DFT results

monoclinic Ba7O4I6 (C2/m) / r2SCAN+rVV10 / O p character of the valence band edge 83 %
KTaI3Cl3 (R3m) / r2SCAN+rVV10 / heat of formation -1.27 eV per atom
tetragonal AgKTe (P4/nmm) / r2SCAN / magnetic moment per atom 0.00 μB/atom
trigonal Sr7V2O14P4 (P-3m1) / r2SCAN+U / atomic volume 16.4 Å^3/atom